First-principles data

C3Nb2W2 (I4/mmm, tetragonal); DFT (LDA) (remark: doubtful: it includes the strain energy of another functional's geometry); heat of formation -0.25 eV per atom
InN2Sc (P4/mmm, tetragonal), P = 6 GPa; DFT (PBEsol); atomic volume 11.7 Å³/atom
Ruddlesden–Popper La2Li2O10Ti3, P = 12 GPa; PET-OMAD-S+D3(BJ) (machine-learned potential); atomic volume 10.1 Å³/atom
Pb3Ge5 (C222); SevenNet-l3i5 (machine-learned potential); heat of formation 0.19 eV per atom
PtSe4Sn (P2/c, monoclinic), -2.4% uniaxial deformation along [010]; rev-vdW-DF2; atomic volume 24.1 Å³/atom
C5Nb2V2W (R-3m, rhombohedral), (0001)-plane biaxial strain: +2%; PET-OMAD-S (machine-learned potential); total energy per atom referenced to zero strain 10.52 meV atom⁻¹; mean biaxial stress (tension positive) 8.309 GPa
Al2As2GaInSb2 (Fmm2, orthorhombic); SevenNet-l3i5 (machine-learned potential); atomic volume 28.3 Å³/atom
gallium antimonide (GaSb) (P4/mmm, tetragonal), P = 6 GPa; revPBE+SOC; electronic density of states near the Fermi level (within about 0.2 eV) 0.457 states/eV per atom
calcium nitride fluoride (Ca2NF) (P-3m1, trigonal); DFT (PBE); lattice constant a 3.471 Å; unit cell dimension c 6.153 Å; calculated density 2.928 g/cm^3; average nearest-neighbour interatomic distance 2.459 Å
InGa3N3As (P3m1); GFN1-xTB (tight binding); wavenumber of the lowest-lying optical phonon at the Brillouin zone centre (negative if imaginary) 42.04 1/cm
Cd3In (Pm-3m, cubic); rev-vdW-DF2 (remark: without LO-TO splitting); highest-frequency Γ mode without LO–TO splitting 122 1/cm
Ga8P3As5 (P2), -1.5% uniaxial strain along [100]; DFT (PBEsol); average electron effective mass 0.06 m_e